DFT results

the reaction MoH2Cp2* → MoH2(cyclo[CCHCHCHCH])(Cp)* + H* on Mo(110) precovered with 10.3 CO per nm² (surface cell area 1.75 nm²) was studied in RPBE//rev-vdW-DF2 (remark: the barrier may be far too high, as the path may not begin at the reactant's lowest pose; any barrier to entering the layer is left out), where its energy of the transition state relative to the gas-phase reactant equals 3.14 eV.
the reaction Ru(cymene)(tmm)* → Ru(cyclo[C(C(CH3)2)CHCHC(CH3)CHCH])(tmm)* + H* on Ru(0001) precovered with 7.5 CO per nm² (1.59 nm² cell, cymene: p-cymene, tmm: trimethylenemethane) was studied in r2SCAN+rVV10//rev-vdW-DF2 (remark: the same calculation in rev-vdW-DF2 missed its lab check on clean surfaces' barriers; the barrier may be far too high, as the path may not begin at the reactant's lowest pose; any barrier to entering the layer is left out), where its energy of the transition state relative to the gas-phase reactant equals -1.47 eV.